DFT results

crystal, space group, functional, average volume per atom [Å³ per atom]
Al2SiSe, "I-42d, no. 122", DFT-r2SCAN, 23